DFT results

## a-InGaZnO4 model prepared by cooling at 3 K/ps, Zn atom (neighbours O at 1.92, 1.99, 2.01 and 2.25 Å; nearest metal Zn at 3.04 Å; 3.04 Å from the defect) at an O vacancy (charge +2; the missing O was bonded to 1 In, 1 Ga and 2 Zn; nearest metals Zn at 1.8 Å, Zn at 1.8 Å, Ga at 2.7 Å, In at 3.0 Å and Zn at 3.0 Å)
r²SCAN ΔSCF results
remark: not checked against measurements; a learned potential made the glass; includes a lasting rearrangement of the glass; without the cell's charged background, about 0.2 eV higher per unit of positive charge
Zn 2p chemical shift in binding energy, referenced to the average of all Zn sites in the defect-free film: 0.70 eV

## amorphous indium gallium zinc oxide with an atomic ratio of In:Ga:Zn = 1:1:4, Zn atom (with a share of the trapped electrons; neighbours O at 1.98, 2.01 and 2.09 Å; nearest metal Zn at 2.57 Å; 4.43 Å from the defect) at interstitial H (charge -1; as a hydroxyl; nearest metals Zn at 2.5 Å, Zn at 2.5 Å, Zn at 2.5 Å, Zn at 2.6 Å and Zn at 3.1 Å)
HSE06 ΔSCF on r²SCAN geometries results
remark: not checked against measurements; a learned potential made the glass; metals trap two of the electrons, and in HSE06 such forms are almost never as stable as charge +1; without the cell's charged background, about 0.2 eV higher per unit of positive charge
Zn 2p chemical shift in binding energy, referenced to the average of all Zn sites in the defect-free film: -0.01 eV

## amorphous In-Zn oxide (In:Zn = 1:3), Zn atom (neighbours O at 1.90, 1.93 and 2.11 Å; H at 1.55 Å; nearest metal Zn at 2.55 Å; 1.55 Å from the defect) at an O vacancy holding one H (charge -1; as H on metal; the missing O was bonded to 1 In and 3 Zn; nearest metals Zn at 1.5 Å, Zn at 2.0 Å, Zn at 2.1 Å, In at 2.1 Å and In at 3.5 Å)
r²SCAN ΔSCF results
remark: not checked against measurements; a learned potential made the glass; it may ionize in a larger cell; metals trap two of the electrons, and in HSE06 such forms are almost never as stable as charge +1; without the cell's charged background, about 0.2 eV higher per unit of positive charge
Zn 2p chemical shift in binding energy, referenced to the average of all Zn sites in the defect-free film: 0.29 eV

## amorphous indium gallium zinc oxide with an atomic ratio of In:Ga:Zn = 2:1:1, Zn atom (neighbours O at 1.86, 1.91, 1.98 and 2.11 Å; nearest metal Zn at 2.72 Å), defect-free, melt-quenched sample 3
HSE06 ΔSCF on r²SCAN geometries results
remark: not checked against measurements; a learned potential made the glass
Zn 2p chemical shift in binding energy, referenced to the average of all Zn sites in the defect-free film: 0.02 eV

## indium zinc oxide (amorphous, 2 In per 1 Zn), nearest metal to an H on metal at interstitial H (charge -1)
HSE06 ΔSCF on r²SCAN geometries results
remark: not checked against measurements; a learned potential made the glass; without the cell's charged background, about 0.2 eV higher per unit of positive charge; most sites probably have a lower form
Zn 2p ⟨ΔEb⟩ over 4 Zn sites (zero at the mean Zn binding energy of the film without defects): -0.07 eV
min. ΔBE(Zn 2p) (4 Zn sites, vs. mean Zn BE of the defect-free film): -0.31 eV
Eb(Zn 2p, highest of 4 Zn sites) − Eb(Zn 2p, defect-free film mean): 0.16 eV

## amorphous indium gallium zinc oxide with an atomic ratio of In:Ga:Zn = 2:1:2, Zn atom (neighbours O at 1.92, 1.94, 1.99 and 2.10 Å; nearest metal In at 3.04 Å; 2.48 Å from the defect) at interstitial H (charge +1; as a hydroxyl; nearest metals Zn at 2.5 Å, Zn at 2.6 Å, In at 2.8 Å, Zn at 2.9 Å and Zn at 3.0 Å)
HSE06 ΔSCF on r²SCAN geometries results
remark: not checked against measurements; a learned potential made the glass; without the cell's charged background, about 0.2 eV higher per unit of positive charge
Zn 2p chemical shift in binding energy, referenced to the average of all Zn sites in the defect-free film: 0.24 eV

## gallium zinc oxide (amorphous, 1 Ga per 5 Zn), Zn atom (with a share of the trapped electrons; neighbours O at 1.95, 1.98 and 2.37 Å; nearest metal Zn at 2.41 Å; 2.38 Å from the defect) at interstitial H (charge -1; as a hydroxyl; nearest metals Zn at 2.4 Å, Zn at 2.4 Å, Zn at 2.6 Å, Zn at 2.6 Å and Zn at 2.7 Å)
HSE06 ΔSCF on r²SCAN geometries results
remark: not checked against measurements; a learned potential made the glass; metals trap two of the electrons, and in HSE06 such forms are almost never as stable as charge +1; includes a lasting rearrangement of the glass; without the cell's charged background, about 0.2 eV higher per unit of positive charge
Zn 2p chemical shift in binding energy, referenced to the average of all Zn sites in the defect-free film: -0.21 eV

## indium zinc oxide (amorphous, 1 In per 1 Zn), Zn atom (neighbours O at 2.01, 2.01, 2.03 and 2.05 Å; H at 1.78 Å; nearest metal Zn at 2.72 Å; 1.78 Å from the defect) at interstitial H (charge -1; as H on metal; nearest metals Zn at 1.8 Å, In at 1.9 Å, Zn at 2.0 Å, Zn at 3.0 Å and In at 3.1 Å)
HSE06 ΔSCF on r²SCAN geometries results
remark: not checked against measurements; a learned potential made the glass; it may ionize in a larger cell; usually not the lowest form at this charge; without the cell's charged background, about 0.2 eV higher per unit of positive charge
Zn 2p chemical shift in binding energy, referenced to the average of all Zn sites in the defect-free film: -0.45 eV

## amorphous In3GaZn2O8 capped with amorphous Al2O3, Zn atom (bonded to 3 O at 1.94 to 2.00 Å and 1 In at 2.75 Å; 2.1 Å from the defect's centre; 1.5 Å into the amorphous In3GaZn2O8 from the interface) at an O vacancy with added 2 H (charge +2; 2.0 Å into the amorphous In3GaZn2O8 from the interface) in a stack
r²SCAN ΔSCF on HSE06 geometries results
remark: atoms' shifts narrowly missed their lab check; one small model of the interface; includes a wider rearrangement of the stack; the passivant doesn't stay bonded at the defect
ΔEB(Zn 2p) referenced to the average line position inside the a-In3GaZn2O8 layer without the defect: 0.59 eV

## amorphous indium gallium zinc oxide with an atomic ratio of In:Ga:Zn = 1:1:2, Zn atom (with a share of the trapped electrons; neighbours O at 1.91, 1.98 and 2.08 Å; nearest metal Zn at 2.61 Å; 4.59 Å from the defect) at interstitial H (charge -1; as a hydroxyl; nearest metals In at 2.5 Å, In at 2.6 Å, Zn at 2.6 Å, Zn at 2.8 Å and In at 2.9 Å)
r²SCAN ΔSCF results
remark: not checked against measurements; a learned potential made the glass; metals trap two of the electrons, and in HSE06 such forms are almost never as stable as charge +1; without the cell's charged background, about 0.2 eV higher per unit of positive charge
Zn 2p chemical shift in binding energy, referenced to the average of all Zn sites in the defect-free film: -0.24 eV

## amorphous indium gallium zinc oxide with an atomic ratio of In:Ga:Zn = 1:3:2, Zn atom (neighbours O at 1.98, 1.99 and 2.13 Å; H at 1.63 Å; nearest metal Ga at 2.97 Å; 1.63 Å from the defect) at interstitial H (charge -1; as H on metal; nearest metals Zn at 1.6 Å, Ga at 1.8 Å, Zn at 2.8 Å, Zn at 2.9 Å and Ga at 2.9 Å)
LAK ΔSCF on r²SCAN geometries results
remark: not checked against measurements; a learned potential made the glass; usually not the lowest form at this charge; without the cell's charged background, about 0.2 eV higher per unit of positive charge
Zn 2p chemical shift in binding energy, referenced to the average of all Zn sites in the defect-free film: -0.01 eV

## amorphous indium gallium zinc oxide with an atomic ratio of In:Ga:Zn = 5:1:6, Zn atom (with a share of the trapped electrons; neighbours O at 1.97, 1.97 and 2.00 Å; nearest metal In at 2.56 Å; 2.48 Å from the defect) at an O vacancy holding one H (charge -1; as H on metal; the missing O was bonded to 2 In and 2 Zn; nearest metals Zn at 1.9 Å, In at 2.1 Å, In at 2.1 Å, Zn at 2.5 Å and In at 3.2 Å)
LAK ΔSCF on r²SCAN geometries results
remark: not checked against measurements; a learned potential made the glass; it may ionize in a larger cell; metals trap two of the electrons, and in HSE06 such forms are almost never as stable as charge +1; without the cell's charged background, about 0.2 eV higher per unit of positive charge
Zn 2p chemical shift in binding energy, referenced to the average of all Zn sites in the defect-free film: -0.08 eV

## amorphous indium gallium zinc oxide with an atomic ratio of In:Ga:Zn = 4:2:3, Zn atom (neighbours O at 1.95, 1.95, 1.98 and 1.99 Å; nearest metal Zn at 2.75 Å; 3.22 Å from the defect) at an O vacancy (charge +2; the missing O was bonded to 1 In, 2 Ga and 1 Zn; nearest metals In at 2.2 Å, Ga at 2.2 Å, Ga at 2.4 Å, Zn at 3.1 Å and Ga at 3.2 Å)
r²SCAN ΔSCF results
remark: not checked against measurements; a learned potential made the glass; the structure isn't a minimum in HSE06; without the cell's charged background, about 0.2 eV higher per unit of positive charge
Zn 2p chemical shift in binding energy, referenced to the average of all Zn sites in the defect-free film: -0.22 eV

## amorphous In3GaZn2O8 capped with amorphous HfO2, Zn atom (bonded to 4 O at 1.93 to 2.02 Å; 7.0 Å into the amorphous In3GaZn2O8 from the interface) in a stack
PBEsol ΔSCF on HSE06 geometries results
remark: atoms' shifts narrowly missed their lab check; one small model of the interface
Zn 2p BE shift (reference: mean peak position inside the amorphous In3GaZn2O8 film): 0.02 eV
initial-state ΔBE(Zn 2p) vs. mean line in the a-In3GaZn2O8 interior: 0.03 eV
Zn 2p final-state shift vs. the mean BE inside the a-In3GaZn2O8 layer: -0.01 eV

## wurtzite ZnO [P63mc], pair made of F at the O position and an O vacancy defect, charge +1, atom: Zn with 2 O at 1.97 Å, 1 F at 2.32 Å and 1 Zn at 2.69 Å, 1.6 Å from the defect
r²SCAN ΔSCF results
remark: such values missed their lab check, which had only other elements
Zn 2p XPS chemical shift relative to the defect-free host: 1.29 eV
initial-state component of the zinc 2p XPS chemical shift, referenced to the defect-free host: 1.96 eV
screening contribution to the Zn 2p binding-energy shift with respect to the pristine crystal: -0.67 eV

## gallium zinc oxide (amorphous, 1 Ga per 1 Zn), Zn atom (neighbours O at 1.89, 1.98, 2.01 and 2.12 Å; nearest metal Zn at 2.80 Å), defect-free, melt-quenched sample 2
LAK ΔSCF on r²SCAN geometries results
remark: not checked against measurements; a learned potential made the glass
Zn 2p chemical shift in binding energy, referenced to the average of all Zn sites in the defect-free film: -0.09 eV